First-principles data

compound, space group, case, functional, remark, result
c-Si, -, "B on a lattice site complexed with F in an interstitial position, most stable geometry for each charge state", HSE06 hybrid DFT, -, lowest principal value of the elastic dipole (positive if it expands the crystal) (charge 0) -7.6 eV; middle principal value of the elastic dipole (positive if it expands the crystal) (charge 0) -7.1 eV; highest principal value of the elastic dipole (positive if it expands the crystal) (charge 0) 5.5 eV
monoclinic ZrO2, P21/c, "C on O's site next to N on O's site, in its lowest form at each charge", HSE06 hybrid DFT, not checked against measurements, "lowest principal value of the elastic dipole (positive if it expands the crystal) (charge +3, Fermi level at the valence band top) 2.0 eV; middle principal value of the elastic dipole (positive if it expands the crystal) (charge +3, Fermi level at the valence band top) 9.6 eV; highest principal value of the elastic dipole (positive if it expands the crystal) (charge +3, Fermi level at the valence band top) 12.6 eV"
hexagonal close-packed Ru, -, "H in an interstitial position, at the energy minimum of the migration path", RPBE, the same calculation in PBEsol missed its lab check, lowest principal value of the elastic dipole (positive if it expands the crystal) 4.1 eV; middle principal value of the elastic dipole (positive if it expands the crystal) 4.1 eV; highest principal value of the elastic dipole (positive if it expands the crystal) 4.2 eV
monoclinic ordered Hf₀.₅Zr₀.₅O₂, Pc, "substitutional C on the O site complexed with substitutional F on the O site, ordered alloy, ground-state structure in each charge state", DD-r²SCAN, not checked against measurements, "lowest principal value of the elastic dipole (positive if it expands the crystal) (charge -1, Fermi level at the valence band top) 3.1 eV; middle principal value of the elastic dipole (positive if it expands the crystal) (charge -1, Fermi level at the valence band top) 12.7 eV; highest principal value of the elastic dipole (positive if it expands the crystal) (charge -1, Fermi level at the valence band top) 15.3 eV"
alpha-Ta, -, "C in an interstitial position, at the energy minimum of the migration path", DFT (PBEsol), this method missed its lab check, lowest principal value of the elastic dipole (positive if it expands the crystal) 7.2 eV; middle principal value of the elastic dipole (positive if it expands the crystal) 7.2 eV; highest principal value of the elastic dipole (positive if it expands the crystal) 16.5 eV
2H-AlN, -, "substitutional O on the N site complexed with a N-site vacancy, most stable geometry for each charge state", HSE06 hybrid DFT, not checked against measurements, "lowest principal value of the elastic dipole (positive if it expands the crystal) (charge +1, Fermi level at the valence band top) -7.9 eV; middle principal value of the elastic dipole (positive if it expands the crystal) (charge +1, Fermi level at the valence band top) -4.7 eV; highest principal value of the elastic dipole (positive if it expands the crystal) (charge +1, Fermi level at the valence band top) 7.1 eV"
α-quartz SiO₂, -, "substitutional B on the Si site complexed with substitutional P on the Si site, most stable geometry for each charge state", HSEsol, the supercell may bias an open shell's anisotropy; not checked against measurements, "lowest principal value of the elastic dipole (positive if it expands the crystal) (charge +1, Fermi level at the valence band top) -8.4 eV; middle principal value of the elastic dipole (positive if it expands the crystal) (charge +1, Fermi level at the valence band top) -5.5 eV; highest principal value of the elastic dipole (positive if it expands the crystal) (charge +1, Fermi level at the valence band top) -1.8 eV"
anatase (TiO₂), -, "substitutional Mn on the Ti site, most stable geometry for each charge state", r2SCAN meta-GGA, the supercell may bias an open shell's anisotropy; not checked against measurements, "lowest principal value of the elastic dipole (positive if it expands the crystal) (charge -2, Fermi level at the valence band top) 4.2 eV; middle principal value of the elastic dipole (positive if it expands the crystal) (charge -2, Fermi level at the valence band top) 10.8 eV; highest principal value of the elastic dipole (positive if it expands the crystal) (charge -2, Fermi level at the valence band top) 10.8 eV"
4H-SiC, P6₃mc, "H in an interstitial position complexed with H in an interstitial position, most stable geometry for each charge state", r2SCAN meta-GGA, the pair may not be bound; not checked against measurements, "lowest principal value of the elastic dipole (positive if it expands the crystal) (charge +2, Fermi level at the valence band top) 3.0 eV; middle principal value of the elastic dipole (positive if it expands the crystal) (charge +2, Fermi level at the valence band top) 12.3 eV; highest principal value of the elastic dipole (positive if it expands the crystal) (charge +2, Fermi level at the valence band top) 12.8 eV"
β-Ga₂O₃, -, "substitutional Si on the Ga site complexed with a Ga-site vacancy, at the energy minimum of the migration path", r2SCAN meta-GGA, depends on the cell's size; a rival form or path lies close; not checked against measurements, "lowest principal value of the elastic dipole (positive if it expands the crystal) (charge -2, Fermi level at the valence band top) -20.9 eV; middle principal value of the elastic dipole (positive if it expands the crystal) (charge -2, Fermi level at the valence band top) -0.7 eV; highest principal value of the elastic dipole (positive if it expands the crystal) (charge -2, Fermi level at the valence band top) 2.6 eV"
θ-CuAl2, I4/mcm, Pt on Al's site, r2SCAN meta-GGA, not checked against measurements, lowest principal value of the elastic dipole (positive if it expands the crystal) -6.4 eV; middle principal value of the elastic dipole (positive if it expands the crystal) -1.1 eV; highest principal value of the elastic dipole (positive if it expands the crystal) 1.5 eV
monoclinic HfO2, P21/c, "Ti on Hf's site next to interstitial F, in its lowest form at each charge", r2SCAN meta-GGA, the supercell may bias an open shell's anisotropy; not checked against measurements, "lowest principal value of the elastic dipole (positive if it expands the crystal) (charge -2, Fermi level at the valence band top) -1.3 eV; middle principal value of the elastic dipole (positive if it expands the crystal) (charge -2, Fermi level at the valence band top) 2.5 eV; highest principal value of the elastic dipole (positive if it expands the crystal) (charge -2, Fermi level at the valence band top) 6.1 eV"
β-Si₃N₄, -, "antisite Si on the N sublattice complexed with H in an interstitial position, most stable geometry for each charge state", DD-r²SCAN, not checked against measurements, lowest principal value of the elastic dipole (positive if it expands the crystal) (charge 0) 13.1 eV; middle principal value of the elastic dipole (positive if it expands the crystal) (charge 0) 29.1 eV; highest principal value of the elastic dipole (positive if it expands the crystal) (charge 0) 34.8 eV
wurtzite GaN, P63mc, "interstitial Ir, in its lowest form at each charge", r2SCAN meta-GGA, not checked against measurements, "lowest principal value of the elastic dipole (positive if it expands the crystal) (charge +3, Fermi level at the valence band top) 10.7 eV; middle principal value of the elastic dipole (positive if it expands the crystal) (charge +3, Fermi level at the valence band top) 27.1 eV; highest principal value of the elastic dipole (positive if it expands the crystal) (charge +3, Fermi level at the valence band top) 27.1 eV"
diamond-cubic Ge, Fd3̄m, "Ta on a lattice site, most stable geometry for each charge state", DD-r²SCAN, -, lowest principal value of the elastic dipole (positive if it expands the crystal) (charge 0) 2.8 eV; middle principal value of the elastic dipole (positive if it expands the crystal) (charge 0) 4.5 eV; highest principal value of the elastic dipole (positive if it expands the crystal) (charge 0) 5.8 eV
hexagonal La₂O₃, P3̄m1, "O interstitial complexed with an O interstitial, most stable geometry for each charge state", DD-r²SCAN, not checked against measurements, "lowest principal value of the elastic dipole (positive if it expands the crystal) (charge -2, Fermi level at the valence band top) 12.6 eV; middle principal value of the elastic dipole (positive if it expands the crystal) (charge -2, Fermi level at the valence band top) 21.5 eV; highest principal value of the elastic dipole (positive if it expands the crystal) (charge -2, Fermi level at the valence band top) 25.0 eV"